O3* → O2* + O* on Ru(10-15) at a p-cymene precoverage of 0.6 nm⁻², 1.69 nm² cell, cymene: p-cymene; rev-vdW-DF2 (remark: this method missed its lab check on clean surfaces' barriers; the search may have missed a lower arrangement of the layer; no saddle, as the path falls straight to the products; a reactant or product has no intact minimum); maximum energy along the proposed reaction path, relative to the gas-phase reactant -3.88 eV
dissociation of WO2* into WO* and O* on the Si-terminated (112) surface of tetragonal WSi2 precovered with 12.1 O atoms/nm², 1.24 nm² surface supercell; optB88-vdW//rev-vdW-DF2 (remark: the same calculation in rev-vdW-DF2 missed its lab check on clean surfaces' barriers; the surface itself rearranges; the layer rearranges into a higher form than its reference, and a lower one may exist; may include a further rebuilding of the surface; any barrier to entering the layer is left out; no saddle, and the path may rise further); maximum energy along the proposed reaction path, relative to the gas-phase reactant -2.77 eV
the reaction Si2H6* → SiH3SiH2* + H* on Ni/Si-terminated NiSi(111) precovered with 1.3 iPr-amd per nm², 1.54 nm² cell, iPr-amd: N,N'-diisopropylacetamidinate; rev-vdW-DF2 (remark: this method missed its lab check on clean surfaces' barriers; the layer rearranges into a higher form than its reference, and a lower one may exist; the barrier may be far too high, as the top wasn't joined to the reactant; any barrier to entering the layer is left out; no saddle, as the path falls straight to the products); maximum energy along the proposed reaction path, relative to the gas-phase reactant -0.17 eV
the reaction AlCl3* → AlCl2* + Cl* on Al-terminated Al3Ta(110) precovered with 8.6 CH3 per nm², 1.4 nm² cell; r2SCAN+rVV10//rev-vdW-DF2 (remark: the same calculation in rev-vdW-DF2 missed its lab check on clean surfaces' barriers; the layer has a lower arrangement that the search missed; any barrier to entering the layer is left out; no saddle was found on the path); maximum energy along the proposed reaction path, relative to the gas-phase reactant 0.62 eV
the reaction SiH2I2* → SiH2I* + I* on Mo(110); optB88-vdW//rev-vdW-DF2 (remark: the same calculation in rev-vdW-DF2 missed its lab check; it probably has a faster way to split; no saddle, as the path falls straight to the products; a reactant or product has no intact minimum; further bonds break past the saddle); maximum energy along the proposed reaction path, relative to the gas-phase reactant -0.79 eV
reaction SiH3Cl* → SiH3* + Cl* on Si-terminated TaSi2(10-12) precovered with 7.9 CH3O per nm², 1.53 nm² surface supercell; optB88-vdW//rev-vdW-DF2 (remark: the same calculation in rev-vdW-DF2 missed its lab check on clean surfaces' barriers; the layer has a lower arrangement that the search missed; the surface itself rearranges; the search may have missed a lower arrangement of the layer; may include a further rebuilding of the surface; any barrier to entering the layer is left out; no saddle, and the path may rise further); maximum energy along the proposed reaction path, relative to the gas-phase reactant 0.03 eV
reaction Ti(CH3)Cl3* → Ti(CH3)Cl2* + Cl* on Al-terminated γ-TiAl(110) precovered with 6.6 C2H5 per nm², 1.37 nm² surface supercell; optB88-vdW//rev-vdW-DF2 (remark: the same calculation in rev-vdW-DF2 missed its lab check on clean surfaces' barriers; the barrier may be far too high, as the path may not begin at the reactant's lowest pose; the surface itself rearranges; the layer rearranges into a higher form than its reference, and a lower one may exist; may include a further rebuilding of the surface; the barrier may be far too high, as the top wasn't joined to the reactant; no saddle, as the path falls straight to the products); maximum energy along the proposed reaction path, relative to the gas-phase reactant 1.18 eV
bond scission of adsorbed SiHF3 that gives SiF3* and H* on iridium (100); rev-vdW-DF2 (remark: this method missed its lab check; it probably has a faster way to split; no saddle was found on the path; a reactant or product has no intact minimum); maximum energy along the proposed reaction path, relative to the gas-phase reactant -0.20 eV
dissociation of adsorbed Co(CO)4 into adsorbed Co(CO)3 and CO on the Al/Co-terminated CoAl(110) surface already bearing 4.4 CO per nm², 0.91 nm² surface supercell; optB88-vdW//rev-vdW-DF2 (remark: the same calculation in rev-vdW-DF2 missed its lab check on clean surfaces' barriers; no saddle, as the path falls straight to the products); maximum energy along the proposed reaction path, relative to the gas-phase reactant -3.33 eV
IrCl(CO)3* ⟶ Ir(CO)3* + Cl* on a 7.6 nm⁻² Si-precovered, Si-terminated IrSi(011) surface (b < a < c), 1.57 nm² surface supercell; optB88-vdW//rev-vdW-DF2 (remark: the same calculation in rev-vdW-DF2 missed its lab check on clean surfaces' barriers; no saddle, as the path falls straight to the products; the top lies below the separated reactants or products); maximum energy along the proposed reaction path, relative to the gas-phase reactant -2.99 eV
conversion of surface-bound HCOOH to surface-bound COOH and one H adatom on Rh(211) with acac preadsorbed at an areal density of 1.7 nm⁻², 1.78 nm² cell, acac: acetylacetonate; rev-vdW-DF2 (remark: this method missed its lab check on clean surfaces' barriers; any barrier to entering the layer is left out; no saddle, as the path falls straight to the products); maximum energy along the proposed reaction path, relative to the gas-phase reactant -0.77 eV